O₄RbScZr (P2₁/m, #11) | r2SCAN+rVV10 | magnetic moment: 0.00 μB/atom
AlO₆Ti₂Tl (Cm, #8) | r2SCAN+rVV10 | volume: 13.2 Å³/atom
Al₄Au₂Ga₆Pt₃ (R-3m, #166) | r²SCAN | volume: 17.9 Å³/atom
As₂EuFe₂ (I4/mmm, #139) | GGA-PBE | formation energy: -0.59 eV/atom
HfP₂ (Pnma, #62) | r²SCAN | density: 8.11 g/cm³ | cohesive energy: 5.39 eV/atom | states at Fermi level: 0.11 per eV per atom [measured: density = 8.165 g/cm³ (X-ray)]
Be₂₂W (Fd-3m, #227) | r²SCAN | volume: 8.4 Å³/atom
B₄Na₂PdRh₃ (C222, #21) | r²SCAN | volume: 14.1 Å³/atom
In₂NiSe₄ (P-3m1, #164) | r2SCAN+rVV10 | volume: 25.4 Å³/atom